DFT results

monolayer NbOCl₂ (NbOI₂ type), at +1% biaxial strain, in a form with the cell's two metals shifted opposite ways, on the polar form's lattice
functional: r2SCAN
remark: not checked against measurements
energy referenced to the polar configuration: 12.85 meV per 8-atom cell

monolayer NbOBr₂ (NbOI₂ type), in a form that is antipolar, with alternate rows of cells reversed, on the polar form's lattice
functional: r2SCAN
remark: not checked against measurements
energy referenced to the polar configuration: 0.9 meV per 8-atom cell